First-principles data

compound & symmetry & case & theory & Seebeck coefficient at 900 K and a carrier concentration of 1e+18 cm⁻³ [uV/K] & Seebeck coefficient at 900 K and a carrier concentration of 1e+19 cm⁻³ [uV/K] & Seebeck coefficient at 900 K and a carrier concentration of 1e+20 cm⁻³ [uV/K] & Seebeck coefficient at 900 K and a carrier concentration of 1e+21 cm⁻³ [uV/K] \\
\hline
Cu$_3$PS$_4$ & Pmn2$_1$, #31 & conduction-band electrons & r2SCAN + SOC & -742 & -550 & -352 & -159 \\